formula & case & method & remark & electron affinity measured from the bulk E$_{C}$ to the mean of the two surface vacuum levels [eV] \\
\hline
a free-standing (111) film of 5 cation layers cut from monoclinic (P21/c) HfO2 & with 3 H2O taken up on each face per 49 Å² cell & one-shot HSE06 on r2SCAN+rVV10 orbitals and geometries & not checked against measurements; sensitive to the arrangement of H; the k-mesh can miss a band edge & 1.65 \\
freestanding Hf$_{0.5}$Zr$_{0.5}$O$_{2}$ membrane with (011) faces and 6 cation layers, derived from the monoclinic P21/c polymorph & Hf and Zr ordered on alternating planes, unpassivated & r2SCAN+rVV10 & not checked against measurements; the k-mesh can miss a band edge & 2.04 \\